Calculated properties

Q: What does HSE06 give for CuAlTe2 (copper aluminum ditelluride) (R3m, #160) (remark: doubtful: it includes the strain energy of another functional's geometry)?
A: The formation enthalpy is -0.43 eV atom⁻¹.

Task: estimate the PBEsol result for Ba3LaZn4 (P4/mmm).
Answer: formation enthalpy -0.16 eV atom⁻¹

Q: What does HSE06 give for RhAgNiAl5 (P3m1, #156) (remark: doubtful: it includes the strain energy of another functional's geometry)?
A: The formation enthalpy is -0.49 eV atom⁻¹.

Task: estimate the PBEsol result for Zr2FeRh (Fm-3m, #225).
Answer: formation enthalpy -0.48 eV atom⁻¹

Task: estimate the MS1 result for Fe4Co3PtB4 (Amm2) (remark: doubtful: it includes the strain energy of another functional's geometry).
Answer: formation enthalpy -0.22 eV atom⁻¹

Q: What does HSE06 give for V3Ga3Al2 (Pmmm)?
A: The formation enthalpy is -0.23 eV atom⁻¹.

Q: What does PBEsol give for Ti2Ta3V3 (Immm, #71)?
A: The formation enthalpy is 0.04 eV atom⁻¹.

Task: estimate the HSE06 result for Li4CoSn2S7 (C2, #5).
Answer: formation enthalpy -1.01 eV atom⁻¹